DFT results

At the r²SCAN level, the (H_i + Si_C) complex in 4H-silicon carbide (C_h site, net magnetic moment 0 μB at q = +1 and 1 μB at q = 0, not the lowest-energy form but a metastable one at q = +1) (remark: one charge is never the lowest (negative U); one vibration describes it poorly; such barriers missed their lab check, and real ones can be far lower) shows a classical hole capture barrier at charge 0 from the configuration coordinate diagram of 0.57 eV. At the HISS level, N_O in m-zirconia (O sublattice position coordinated by 4 Zr atoms, mean separation 2.21 Å, total spin magnetization 1 μB (charge state 0), 0 μB (charge state -1), metastable state of the 0 defect) (remark: one charge is never the lowest (negative U); the host also self-traps holes; such barriers missed their lab check, and real ones can be far lower) shows a classical hole capture barrier at charge -1 from the configuration coordinate diagram of 0.18 eV and an activation barrier for capture of a hole at charge -1, Marcus model of 0.11 eV. According to HISS, Fe_Sn in rutile tin dioxide in P42/mnm (net magnetization 4 μB (q = 0), 5 μB (q = -1)) (remark: from an extrapolated curve; such barriers missed their lab check, and real ones can be far lower) has a classical hole capture barrier at charge -1 from the configuration coordinate diagram of 0.01 eV. According to r²SCAN, the (V_O + Lu_Hf) complex in monoclinic hafnium oxide (3-fold Hf-coordinated O site, mean distance 2.08 Å, total magnetic moment 1 μB for q = 0 and 0 μB for q = -1) (remark: the host also self-traps holes; such barriers missed their lab check, and real ones can be far lower) has a classical hole capture barrier at charge -1 from the configuration coordinate diagram of 2.33 eV and an activation barrier for capture of a hole at charge -1, Marcus model of 2.40 eV. According to r²SCAN, Co_Ge in rutile germanium dioxide in P42/mnm (net magnetization 1 μB (q = 0), 0 μB (q = -1)) (remark: a lower electronic state was found; such barriers missed their lab check, and real ones can be far lower) has an E_b,n (classical, CC diagram, q = 0 before capture) of 0.39 eV, a Marcus barrier for electron capture in charge state 0 of 0.42 eV and an activation barrier for capture of a hole at charge -1, Marcus model of 0.01 eV. According to r²SCAN, the (C_i + In_Si) complex in diamond cubic silicon in Fd-3m (net magnetization 1 μB (q = 0), 0 μB (q = -1)) (remark: such barriers missed their lab check, and real ones can be far lower) has an E_b,n (classical, CC diagram, q = 0 before capture) of 0.20 eV, a Marcus barrier for electron capture in charge state 0 of 0.19 eV and an activation barrier for capture of a hole at charge -1, Marcus model of 0.41 eV. At the HSE level, Os on Ti's site in rutile TiO2 in P42/mnm (net spin 1 μB at charge -1 and 0 μB at charge -2) (remark: the spin is unsure; depends on the cell's size; such barriers missed their lab check, and real ones can be far lower) shows an E_b,n (classical, CC diagram, q = -1 before capture) of 0.01 eV and a Marcus barrier for electron capture in charge state -1 of 0.01 eV. At the DD-r2SCAN level, Pt_i in α-alumina in R-3c (net magnetization 0 μB (q = +4), 1 μB (q = +3)) (remark: the same atoms are lower as another defect; an unsure charge correction; such barriers missed their lab check, and real ones can be far lower) shows a classical hole capture barrier at charge +3 from the configuration coordinate diagram of 0.25 eV and an activation barrier for capture of a hole at charge +3, Marcus model of 0.19 eV. At the HISS level, the (V_O + Ca_Ga) complex in beta-gallium oxide (mean bond lengths 1.91 Å to the 3 Ga neighbours of the O site and 2.00 Å to the 6 O neighbours of the Ga site, net magnetization 1 μB at charge +2 and 0 μB at charge +1, metastable configuration of charge +2) (remark: such barriers missed their lab check, and real ones can be far lower) shows an E_b,n (classical, CC diagram, q = +2 before capture) of 1.88 eV and a Marcus barrier for electron capture in charge state +2 of 1.70 eV. According to DD-r2SCAN, the (V_In + F_O) complex in bixbyite indium oxide in Ia-3 (6-fold O-coordinated In site, mean distance 2.19 Å, total magnetic moment 2 μB for q = +2 and 1 μB for q = +1) (remark: the same atoms are lower as another defect; the host also self-traps holes; from an extrapolated curve; such barriers missed their lab check, and real ones can be far lower) has a classical hole capture barrier at charge +1 from the configuration coordinate diagram of 0.00 eV. According to HISS, the (Li_Ga + B_Ga) complex in wurtzite gallium nitride (net magnetization 0 μB (q = 0), 1 μB (q = -1)) (remark: the same atoms are lower as another defect; a lower electronic state was found; the carrier changes its orbital on the way; one vibration describes it poorly; from an extrapolated curve; such barriers missed their lab check, and real ones can be far lower) has an E_b,n (classical, CC diagram, q = 0 before capture) of 0.12 eV. At the HSE level, Y_Hf in HfSiO4 (hafnium silicate) in I41/amd (net magnetization 1 μB (q = 0), 0 μB (q = -1)) (remark: the carrier changes its orbital on the way; depends on the cell's size; from an extrapolated curve; such barriers missed their lab check, and real ones can be far lower) shows a classical hole capture barrier at charge -1 from the configuration coordinate diagram of 0.15 eV. According to r²SCAN, the (Si_N + Mg_Si) complex in beta-silicon nitride (3-fold Si-coordinated N site, mean distance 1.74 Å, total magnetic moment 1 μB for q = -2 and 0 μB for q = -3) (remark: the pair isn't bound at some charges; such barriers missed their lab check, and real ones can be far lower) has an E_b,n (classical, CC diagram, q = -2 before capture) of 0.01 eV, a Marcus barrier for electron capture in charge state -2 of 0.01 eV and an activation barrier for capture of a hole at charge -3, Marcus model of 1.53 eV.